Computed values

1. hexagonal Co (cobalt) (#194), hydrogen atoms inserted at random interstitial positions, 6.2 for every 100 sites of the host lattice, starting from ferromagnetic order: r²SCAN on PBEsol geometries (remark: this functional tends to overestimate metals' moments) magnetic moment magnitude averaged over atoms 1.65 μ_B, highest absolute value of the atom-resolved magnetic moments m$_{i}$ 1.85 μ_B